DFT results

- W3TaHf4Si4 (space group I-42m), -0.75% biaxial strain parallel to (001): PBEsol lattice parameter a 5.255 Å, lattice constant c 14.40 Å, mass per unit volume 13.02 g/cm^3, mean distance to the closest neighbouring atom 2.660 Å, minimum distance from Hf to its nearest neighbors 2.711 Å, maximum first-shell bond length around hafnium 2.724 Å